Calculations on LuTi2TaO8 [I-4m2, tetragonal] with GGA-PBEsol yield a softest optical mode frequency at q = 0 (negative if unstable) of 103.8 1/cm, an average high-frequency dielectric constant of 5.277, an average lattice thermal conductivity at 300 K of 3.117 W/m·K, a κL perpendicular to c at 300 K of 2.952 W/m·K, a lattice contribution to the c-axis thermal conductivity at 300 K of 3.446 W/m·K and a mean phonon thermal conductivity κph at 300 K, excluding phonon-isotope scattering of 3.119 W/m·K. Calculations on Y2PdAg [Fm-3m, cubic] with GGA-PBEsol (remark: without LO-TO splitting) yield a maximum zone-center phonon frequency (no LO-TO splitting) of 163 1/cm.